r²SCAN+rVV10 run on W(CO)6 adsorbate on non-crystalline Al2O3 with an areal density of 7.2 OH groups per nm², not dissociated, surface concentration 0.90E14 cm-2 (remark: one small patch, and a learned potential made the glass; the surface is metastable, as it has a lower form; a bond of the surface opens) finished: E_def(surface) = 0.04 eV, E_def(adsorbate) = 0.03 eV, interaction energy of the deformed adsorbate and surface = -0.88 eV, E_ads,nl (nonlocal dispersion part of the adsorption energy) = -0.44 eV
r²SCAN+rVV10 run on Sn(NMe2)4 adsorbed on amorphous SiO2 with 4.1 Si-CH3 per nm², coverage 0.69 per nm², intact (remark: one small patch, and a learned potential made the glass) finished: E_def(surface) = 0.01 eV, E_def(adsorbate) = 0.08 eV, interaction energy of the deformed adsorbate and surface = -0.86 eV, E_ads,nl (nonlocal dispersion part of the adsorption energy) = -0.59 eV
r²SCAN+rVV10 run on SiMe3(NHSiMe3) adsorbed on fluorinated monoclinic HfO2(-111), with 18.3 F per nm², not dissociated, surface concentration 0.76E14 cm-2 (remark: the surface is metastable, as it has a lower form; a bond of the surface opens) finished: E_def(surface) = 0.13 eV, E_def(adsorbate) = 0.04 eV, interaction energy of the deformed adsorbate and surface = -0.89 eV, E_ads,nl (nonlocal dispersion part of the adsorption energy) = -0.54 eV
r²SCAN+rVV10 run on Mo(NMe2)4 adsorbed on bare TiN(100), not dissociated, surface concentration 0.86E14 cm-2 finished: E_def(surface) = 1.06 eV, E_def(adsorbate) = 5.04 eV, interaction energy of the deformed adsorbate and surface = -9.33 eV, E_ads,nl (nonlocal dispersion part of the adsorption energy) = -1.30 eV
r²SCAN+rVV10 run on Zr(NMe2)4 adsorbed on Si(100)-(2×1), with one Cl on each dimer atom, not dissociated, surface concentration 0.85E14 cm-2 (remark: the gap nearly closes, so it's sensitive to the cell and method; at best metastable, as a reacted form is lower in r2SCAN+rVV10) finished: E_def(surface) = 0.00 eV, E_def(adsorbate) = 0.01 eV, interaction energy of the deformed adsorbate and surface = -0.61 eV, E_ads,nl (nonlocal dispersion part of the adsorption energy) = -0.47 eV
r²SCAN+rVV10 run on MeOH adsorbed on amorphous Si3N4 with 4.3 NH2 and 4.3 NH per nm², not dissociated, surface concentration 0.86E14 cm-2 (remark: one small patch, and a learned potential made the glass; the surface is metastable, as it has a lower form) finished: E_def(surface) = 0.05 eV, E_def(adsorbate) = 0.02 eV, interaction energy of the deformed adsorbate and surface = -0.85 eV, E_ads,nl (nonlocal dispersion part of the adsorption energy) = -0.19 eV, ΔZPE of adsorption = 0.04 eV, ω_max of the adsorbate (harmonic) = 3350 cm^-1